Calculated properties

HSE predicts that the Zr3PtN (110) surface (Cmcm, #63) (12.8 Å slab) has a work function of 3.19 eV.
r²SCAN predicts that the Ti3Al (10-10) surface (P6_3/mmc, #194) (9.9 Å slab) has a work function of 3.39 eV.
HSE predicts that a (110) film of ordered Ta2W0.5Mo0.5 (roughly 9 Å in thickness, outermost W sites occupied by Ti) has a work function of 4.86 eV.
HSE predicts that the BaSr2Zn4 (100) surface (Immm, #71) (6.6 Å slab) has a work function of 2.93 eV.
GGA-PBEsol gives the In2Te3 (0001) surface (R-3c, #167) (13.3 Å slab) (remark: doubtful) a work function of 5.49 eV.
GGA-PBEsol gives the Sr2Pd (101) surface (I4/mcm, #140) (10.1 Å slab) a work function of 2.62 eV.
r2SCAN+rVV10 gives the MgCuP (10-10) surface (P-62m, #189) (16.3 Å slab) a work function of 3.03 eV.
GGA-PBEsol gives the Nb3Ru4Al (110) surface (P4/mmm, #123) (4.3 Å slab) a work function of 4.57 eV.